DFT results

Formula	Symmetry	System	Functional	Remark	Result
Rh7Al	Fm-3m	Au substituting for Rh (next to 2 Al and 10 Rh), 1 in 28	HSE06 hybrid DFT	-	density of states within about 0.4 eV of the Fermi energy 0.633 states/eV per atom
neodymium dioxide	C2/m	(010) surface plane, 4.0 Å slab	HISS	-	net spin moment 1.00 μ_B/atom
Ag3AuBi2In2Sn2	P3m1	-	GGA-PBEsol	-	V/N 27.7 A^3/atom
CdGeIn2Se4	I-42m	-	HSE06 hybrid DFT	-	computed bandgap energy 0.51 eV
MnGeCl4	C2/m	neutral H interstitial, 36-atom cell	r²SCAN+rVV10	-	max. displacement of host atoms 1.294 Å
ordered Ni3Si0.5Ge0.5	Fm-3m	-	r2SCAN meta-GGA	-	ρ 8.766 g/cc; average nearest-neighbour interatomic distance 2.475 Å; a 7.001 Å; mean interatomic distance between silicon and its 12 nearest neighbouring atoms 2.475 Å; mean interatomic distance between germanium and its 12 nearest neighbouring atoms 2.475 Å
arsenopyrite-type iridium pernitride	-	-	PBEsol0	-	computed largest energy gap near the Fermi level 1.934 eV; computed energy separation between the highest filled and lowest empty states 1.934 eV
Al6Cu5Ni	Cmmm	(010) surface plane, 12.3 Å slab	v2-sregTM	doubtful: the k-mesh, or the interpolation on it, may be too coarse	vacuum work function 4.63 eV